Simulation summary

Q: What does HSE give for rock salt lanthanum mononitride in Fm-3m (6 GPa) (remark: doubtful: the result may have an error that comes from the set-up or the analysis)?
A: The calculated smallest direct gap is 0.558 eV.

Q: What does HSE12s give for hexagonal lead monotelluride in P6$_{3}$/mmc?
A: The calculated smallest direct gap is 0.446 eV.
When PbTe (rocksalt, Fm-3m) is measured, the smallest direct gap is 0.32 eV (300 K).

Task: estimate the HSE06+D3(BJ) result for hexagonal S$_{9}$Sb$_{2}$Si$_{3}$ in P6$_{3}$/m (under biaxial strain of -2% in the (0001) plane).
Answer: calculated smallest direct gap 2.859 eV

Task: estimate the r²SCAN result for Sr5Bi2OSe in P4/mmm.
Answer: calculated smallest direct gap 1.250 eV

Task: estimate the HSE06+D3 result for monoclinic stannic sulfide in P2$_{1}$/c.
Answer: calculated smallest direct gap 3.053 eV
Measurements on SnS2 (CdI2 type, P-3m1) find a smallest direct gap of 2.88 eV (single crystal, forbidden direct transitions, optical absorption).

Task: estimate the r²SCAN result for rhombohedral Cd$_{2}$Ga$_{2}$O$_{5}$ in R3m ([0001]–[11-20] shear strain: +5.4%).
Answer: calculated smallest direct gap 0.339 eV

Q: What does DD-r2SCANH give for triclinic C$_{4}$H$_{4}$N$_{2}$O$_{3}$ in P-1 (6 GPa)?
A: The calculated smallest direct gap is 4.783 eV.

Q: What does r2SCAN+D3(BJ) give for orthorhombic Tilden's reagent in Pnma?
A: The calculated smallest direct gap is 1.991 eV.